According to DFT (PBEsol), ordered Zn1.5Cd0.5As2O7 (P1, #1) has a mean electron effective mass of 0.29 electron masses.
According to r2SCAN+D3(BJ), BiSbSeTe2 (P2/m, #10) has a mean electron effective mass of 0.10 electron masses.